Simulation summary

With HSE06 hybrid DFT, we obtain for BaCaPb (P4/nmm) an elastic constant C33 of 44.20 GPa, an elastic constant C44 of 14.10 GPa, a Poisson's ratio (Hill average) of 0.239, a longitudinal speed of sound in a polycrystal of 2.998 km/s, a transverse speed of sound in a polycrystal of 1.756 km/s and an elastic Debye temperature of 169.4 K.
With HSE06 hybrid DFT, we obtain for ordered ScP0.5As0.5 (P63/mmc) an elastic constant C33 of 194.8 GPa, an elastic constant C44 of 78.80 GPa, a Poisson's ratio (Hill average) of 0.221, a longitudinal speed of sound in a polycrystal of 6.769 km/s, a transverse speed of sound in a polycrystal of 4.052 km/s and an elastic Debye temperature of 493.2 K.
Calculations on AgCu5Ni2 (I4/mmm) with DFT (PBEsol) yield an elastic constant C33 of 204.5 GPa, an elastic constant C44 of 93.91 GPa, a Poisson's ratio (Hill average) of 0.348, a longitudinal speed of sound in a polycrystal of 5.107 km/s, a transverse speed of sound in a polycrystal of 2.465 km/s and an elastic Debye temperature of 363.1 K.
Calculations on Cr2FeN (P63/mmc) with r2SCAN meta-GGA yield an elastic constant C33 of 579.3 GPa, an elastic constant C44 of 93.83 GPa, a Poisson's ratio (Hill average) of 0.306, a longitudinal speed of sound in a polycrystal of 7.942 km/s, a transverse speed of sound in a polycrystal of 4.202 km/s and an elastic Debye temperature of 659.3 K.
Calculations on AlB4N5 (I-4m2) with GFN1-xTB (tight binding) yield an elastic constant C33 of 547.3 GPa, an elastic constant C44 of 226.1 GPa, a Poisson's ratio (Hill average) of 0.201, a Vickers hardness (empirical estimate) of 33.59 GPa, a longitudinal speed of sound in a polycrystal of 13.27 km/s and a transverse speed of sound in a polycrystal of 8.120 km/s.
Calculations on AgBa2CoN (P4/mmm) with r2SCAN meta-GGA yield an elastic constant C33 of 230.1 GPa, an elastic constant C44 of 19.26 GPa, a Poisson's ratio (Hill average) of 0.286, a longitudinal speed of sound in a polycrystal of 3.977 km/s, a transverse speed of sound in a polycrystal of 2.177 km/s and an elastic Debye temperature of 251.5 K.
With DFT (PBEsol), we obtain for MgSb2Sn2 (R-3m) an elastic constant C33 of 59.44 GPa, an elastic constant C44 of 29.30 GPa, a Poisson's ratio (Hill average) of 0.279, a longitudinal speed of sound in a polycrystal of 3.614 km/s, a transverse speed of sound in a polycrystal of 2.001 km/s and an elastic Debye temperature of 219.4 K.
Calculations on InOS2Y (P4/nmm) with r2SCAN meta-GGA yield an elastic constant C33 of 146.9 GPa, an elastic constant C44 of 21.73 GPa, a Poisson's ratio (Hill average) of 0.309, a longitudinal speed of sound in a polycrystal of 5.231 km/s, a transverse speed of sound in a polycrystal of 2.748 km/s and an elastic Debye temperature of 341.1 K.
Calculations on GeZr5 (P-62m) with DFT (PBEsol) yield an elastic constant C33 of 170.8 GPa, an elastic constant C44 of 48.91 GPa, a Poisson's ratio (Hill average) of 0.334, a longitudinal speed of sound in a polycrystal of 4.785 km/s, a transverse speed of sound in a polycrystal of 2.387 km/s and an elastic Debye temperature of 289.4 K.
Calculations on C5Si2TaTi2 (P3m1) with r2SCAN meta-GGA yield an elastic constant C33 of 316.6 GPa, an elastic constant C44 of 52.71 GPa, a Poisson's ratio (Hill average) of 0.318, a longitudinal speed of sound in a polycrystal of 7.466 km/s, a transverse speed of sound in a polycrystal of 3.859 km/s and an elastic Debye temperature of 558.3 K.
Calculations on Pt3ReSi4Y2 (P-4m2) with HSE06 hybrid DFT yield an elastic constant C33 of 258.6 GPa, an elastic constant C44 of 68.32 GPa, a Poisson's ratio (Hill average) of 0.316, a longitudinal speed of sound in a polycrystal of 5.151 km/s, a transverse speed of sound in a polycrystal of 2.672 km/s and an elastic Debye temperature of 346.4 K.
Calculations on B3Fe2Ru (R32) with DFT (PBEsol) yield an elastic constant C33 of 677.4 GPa, an elastic constant C44 of 196.3 GPa, a Poisson's ratio (Hill average) of 0.261, a longitudinal speed of sound in a polycrystal of 8.406 km/s, a transverse speed of sound in a polycrystal of 4.782 km/s and an elastic Debye temperature of 770.8 K.